DFT results

1. Mo₂WNb [#123]: HISS density of states within about 0.4 eV of the Fermi level 0.372 states/eV per atom
2. Ag₃AuLa₃(100) surface [#44], film 7.4 angstroms in thickness: HSE06 calculated band gap 0.0 eV
3. Pd₇W [#139], substitutional copper on the palladium site (next to 8 Pd and 4 W), 7.14% Cu-doped: r2SCAN+SOC density of states within about 0.4 eV of the Fermi level 0.766 states/eV per atom
4. MgIrZn2 [I-4m2], (100) surface, 7.5 Å film: r2SCAN surface energy 1.5 J/m2
5. Pd₄Sr₃Sb₄ [#71], neutral antimony vacancy (5-fold site), 33-atom simulation cell: HISS density of states within about 0.4 eV of the Fermi level 0.375 states/eV per atom
6. BiAgSr₂(110) surface [#225], film 14.0 angstroms in thickness: TM work function 3.0 eV
7. SnGe₁₁ [#157], neutral germanium vacancy (site 5 of 5), supercell of 36 atoms, under germanium-rich conditions: LDA (remark: doubtful: it includes the strain energy of another functional's geometry) formation energy 2.5 eV
8. Mn₆BSiGe [#174]: PBEsol formation energy -0.3 eV/atom